We ran r²SCAN+rVV10 shifted to the HSE06 gap on Cs4ScNp3S8 in R-3m, No. 166 and found that its refractive index at long wavelengths is 2.48, its electronic permittivity is 6.14, its refractive index at 589 nm is 2.65, its birefringence at long wavelengths is 0.419, its birefringence at 589 nm is 0.543 and its onset of direct absorption at 1 per μm is 1.14 eV.